Calculated properties

Formula; Space group; System; Method; Result
Al5CoFe4; P4/mmm, no. 123; cobalt-site gold, 1/4 substitution; PBEsol+DMFT; "largest persistent d-electron local moment in the paramagnet 0.794 μB; max. instantaneous d moment 1.802 μB"
Pd7Nb; Fmmm, no. 69; -; r2SCAN meta-GGA; V/N 15 Å³/atom